Calculated properties

Crystal	Space group	Case	Functional	Remark	Surface formation energy [J m⁻²]
BaPb3	R-3m	(0001) surface, 22.9 Å film	DFT-PBE	doubtful: it includes the strain energy of another functional's geometry	0.4
Cu2 Sb1	No. 129	(0 0 1) face, 18.5 Å thick layer	DFT-PBE	-	0.5